crystal & system & method & remark & adsorption energy before reaction (negative if bound) [eV] & reaction energy (from the separated reactants to the separated products) [eV] & reaction energy (from the separated reactants to the adsorbed products, before desorption) [eV] & desorption energy of the gaseous product [eV] \\
\hline
Si(111), with one H on each top Si atom & etch step (*Si)3Si• + NF3(g) → (*Si)3SiF + NF2(g) (the dangling bond taking F from NF3), 1.15 nm² cell & HSE06-D3(BJ)//r²SCAN+rVV10 with a ωB97M-V cluster correction & not checked against measurements & -0.12 & -3.31 & -3.43 & 0.12 \\